Calculated properties

r2SCAN+rVV10 run on Mo₂B (001) on Pd (100) finished: work of separation W_sep = 5.52 J m-2, shortest interfacial contact distance = 2.60 angstrom, CPD = -0.20 eV
r2SCAN+rVV10 run on Fm-3m Cu(100) on P-3m1 CaMg2N2(0001) (remark: this method failed a lab check: work of separation) finished: work of separation W_sep = 1.28 J m-2